Computed values

compound, space group, system, theory, remark, result
CrPd8, I4/mmm, spins alternating (101) planes, DFT-HSE06, doubtful: it includes the strain energy of another functional's geometry, energy relative to the ferromagnetic start -122.3 meV per Cr atom
Ac2HfN2Se2, I4/mmm, -, DFT-HSE06, -, computed band gap 2.04 eV
manganese iron lead silicide Mn4Fe2PbSi, "P-4m2, No. 115", -, OFR2, doubtful: it includes the strain energy of another functional's geometry, energy of formation 0.07 eV/atom
lead tin magnesium telluride PbSn2Mg2Te5, "I4mm, No. 107", -, DFT-HSE06, -, computed smallest direct gap 0.944 eV